First-principles data

When an In atom (with a share of the trapped electrons; neighbours O at 2.06, 2.20, 2.25 and 2.38 Å; nearest metal In at 2.92 Å; 1.62 Å from the defect) at an O vacancy with one H 4.1 Å away (charge -1; as H on metal; the missing O was bonded to 3 In and 1 Ga; the metals nearest to the vacant site are In at 1.6 Å, In at 1.7 Å, In at 2.5 Å, In at 3.3 Å and In at 3.4 Å) in amorphous 4:1:1 indium-gallium-zinc oxide is calculated with HSE06 on r2SCAN geometries (remark: such values missed their lab check, which had only other elements; a learned potential made the glass; it may ionize in a larger cell; metals trap two of the electrons, and in HSE06 such forms are almost never as stable as charge +1), the C_Q (e²qQ/h) of ¹¹⁵In is -285 MHz and the EFG asymmetry parameter η is 0.36.
We ran r2SCAN + T-matrix and Boltzmann transport on Sr on Si's site in beta-Si3N4 [P63/m] (charge -2, Sr relaxed off the site, like an interstitial beside a vacancy, no free-carrier scattering, 1e20 defects/cm³, averaged over directions) (remark: this method missed its lab check on dopants that give free carriers; the defect's scattering is probably a little low; this method makes the pure crystal's conductivity far too high) and found that its κL (300 K, defect IFC perturbation only) is 78.2 W/m·K.
We ran HSE06 on r2SCAN geometries on a Zn atom (bonded to 4 O; 3.63 Å from the defect) at an O vacancy (charge +2; the missing O was bonded to 1 In, 1 Ga and 2 Zn; nearest metals Ga at 2.0 Å, Zn at 2.1 Å, Zn at 2.5 Å, In at 2.7 Å and Ga at 3.5 Å) in amorphous 1:3:2 indium-gallium-zinc oxide (remark: such values missed their lab check; a learned potential made the glass; includes a lasting rearrangement of the glass) and found that its ⁶⁷Zn quadrupolar coupling constant C_Q is 22.8 MHz.
We ran RPBE//rev-vdW-DF2 on the reaction SiI3* → SiI2* + I* on Si-terminated Mo5Si3(110) (remark: the barrier may be too low, as DFT didn't follow the whole path; the saddle is mainly another motion than the bond's breaking) and found that its transition-state energy relative to the adsorbed reactant is 0.06 eV.